{"formula": "Ge4Se3S", "sg": "P-1", "case": "Pd_Ge defect, at the 2i position of the ordered alloy, a site surrounded by 1 S and 2 Se atoms at 2.53 Å on average", "xc": "DD-RSH-CAM", "remark": "this charge state isn't settled", "closest palladium–germanium distance, charge state -2 [Å]": 2.52, "palladium displacement from the lattice site in the -2 charge state [Å]": 1.05}